{"compound": "O-site vacancy in 3:1 In:Ga amorphous oxide (cation atomic ratio)", "system": "mean across samples", "method": "HSE06 (relaxed in HSE06) + transition-state theory with r²SCAN prefactors", "remark": "a learned potential made the glass; not checked against measurements", "log10 of the defect's diffusivity in cm²/s (charge +2, at 100 °C)": -20.6, "log10 of the defect's diffusivity in cm²/s (charge +2, at 200 °C)": -16.5, "log10 of the defect's diffusivity in cm²/s (charge +2, at 300 °C)": -13.8, "log10 of the defect's diffusivity in cm²/s (charge +2, at 400 °C)": -12.0}
{"compound": "gas-phase electron-impact dissociative ionization e + FeI3 → FeI2⁺ + I + 2e", "method": "r²SCAN-D4//ωB97X-D3(BJ)", "remark": "not checked against measurements; includes a large, rough spin-orbit shift; a ground state's spin is unsure", "thermochemical threshold energy at 0 K [eV]": 10.54}
{"compound": "amorphous form of InGaZnO4", "system": "Zn atom (bonded to 5 O at 1.96 to 2.38 Å), pristine structure from quench run 6", "method": "LAK on r²SCAN geometries", "remark": "such values missed their lab check; a learned potential made the glass", "quadrupole coupling C_Q of ⁶⁷Zn [MHz]": -18.9}
{"compound": "the reaction CHCCCHCHC* → CCHCHC* + CHC* on Rh(211)", "method": "r²SCAN+rVV10//rev-vdW-DF2", "remark": "the same calculation in rev-vdW-DF2 missed its lab check; the slab's lower magnetic state isn't used", "activation barrier from the adsorbed reactant [eV]": 1.03}
{"compound": "Cu5 supported on Si(100)-2×1 saturated with OH and H (one of each per dimer, all OH on the same side of the row)", "method": "r²SCAN+rVV10", "remark": "this method missed its lab check; reactions weren't searched for, so a lower one may exist", "energy of a form that breaks surface bonds, relative to the lowest intact form [eV]": -0.79}
{"compound": "the reaction Ir(CH2CHCH2)3(g) + 9/2 N2H4(g) → Ir(s) + 9 HCN(g) + 12 H2(g)", "method": "r²SCAN+rVV10//rev-vdW-DF2", "remark": "this method missed its lab check, putting depositions too far uphill", "electronic reaction energy [eV]": 11.22, "reaction free energy with each gas at 1 bar (200 °C) [eV]": -2.12, "reaction free energy with each gas at 1 bar (300 °C) [eV]": -4.25, "reaction free energy with each gas at 1 bar (400 °C) [eV]": -6.42}
{"compound": "the reaction Al(acac)I* → Al(acac)* + I* on Al-terminated θ-CuAl2(001)", "system": "acac: acetylacetonate", "method": "rev-vdW-DF2", "remark": "this method puts whole depositions too far uphill; the surface itself rearranges", "reaction energy (each species adsorbed separately) [eV]": 0.59}
{"compound": "wurtzite GaN doped with 16.7% B on the cation sites", "system": "(0001) epitaxial film, biaxial strain of +3%, alloy modelled by one Ga40B8N48 SQS, spatially uniform P reversal passing through hexagonal BN-like layers", "method": "HSE06 on r²SCAN+rVV10 geometries", "remark": "not checked against measurements", "switching barrier [meV per formula unit]": 362.0}
{"compound": "OH-terminated amorphous SiO2 (4.1 OH nm⁻²)", "system": "reaction O-H* + HfCp(OMe)3 → O-Hf(C5H5)(OMe)2* + MeOH (HfCp(OMe)3 = (cyclopentadienyl)trimethoxohafnium) at a full inhibitor layer of bis(dimethylamino)dimethylsilane (bound by SiMe2(NMe2)2 + H* → SiC4H12N* + C2H7N; 2.1 per nm²), in-plane cell area 1.45 nm², pressure of the gas 10 Pa", "method": "transition-state theory on HSE06-D3(BJ)//r²SCAN+rVV10", "remark": "not checked against measurements; one patch of a glass that a learned potential made; the slab has a lower form; with estimated vibrations", "Arrhenius activation energy of the reaction from the adsorbed state (250 °C) [eV]": 0.71, "log10 of the rate constant of the reaction from the adsorbed state in s⁻¹ (250 °C)": 1.6, "log10 of the reverse rate constant in s⁻¹ (250 °C)": 7.2, "log10 of the reaction probability per collision (250 °C)": -10.4}
{"compound": "Ni substituting for one Sc atom at a depth of 4.9 Å in Al/Sc-terminated Al3Sc(111)", "method": "rev-vdW-DF2", "remark": "this method missed its lab check on pure metals", "substitution energy (Ni taken from ferromagnetic solid Ni, Sc returned to solid Sc) [eV]": 1.93}
{"compound": "a free-standing (001) film of 6 cation layers cut from antipolar orthorhombic (Pbca) ZrO2", "system": "indexed on a 10.1 × 5.3 × 5.1 Å cell, with 5 H2O taken up on each face per 53 Å² cell", "method": "r²SCAN+rVV10", "remark": "not checked against measurements; some molecules are loosely bound and turn easily; sensitive to the arrangement of H", "mean bond length of OH bound to 2 cations (at the face with the lower vacuum level) [Å]": 2.19, "mean Bader charge of OH bound to 2 cations (at the face with the lower vacuum level) [e]": -0.69, "mean Bader charge of H2O bound to no cations (at the face with the lower vacuum level) [e]": -0.02, "mean bond length of H2O bound to 1 cation (at the face with the lower vacuum level) [Å]": 2.29, "mean Bader charge of H2O bound to 1 cation (at the face with the lower vacuum level) [e]": -0.01}
{"compound": "wz-AlN:Ca,Si with 16.7% Ca and 16.7% Si as percentages of all cation sites", "system": "(0001) thin film under 0% biaxial strain, one quasirandom Al32Ca8Si8N48 supercell", "method": "r²SCAN+rVV10", "mean Born effective charge of Al (perpendicular to c) [e]": 2.59, "mean Born effective charge of Al (along c) [e]": 2.70, "mean Born effective charge of Ca (perpendicular to c) [e]": 2.19, "mean Born effective charge of Ca (along c) [e]": 2.21, "mean Born effective charge of Si (perpendicular to c) [e]": 3.10, "mean Born effective charge of Si (along c) [e]": 3.16}